DFT results

Zr<sub>6</sub>N<sub>5</sub> (C2/m); TASK; density of electronic states g(E) within roughly 0.4 eV on either side of the Fermi level: 0.341 states/eV per atom
CuGa2Te4, (101) film, about 10 Å thick (on the ordered crystal's own axes), with Se for the outermost Te; DFT-LDA; density of electronic states g(E) within roughly 0.2 eV on either side of the Fermi level: 0.572 states/eV per atom
SrMg<sub>2</sub>Pd (Cmcm); GGA-PBEsol; density of electronic states g(E) within roughly 0.4 eV on either side of the Fermi level: 0.546 states/eV per atom
Sc8Se6Te5S (Pm); vdW-DF-cx; calculated VBM–CBM gap: 0.53 eV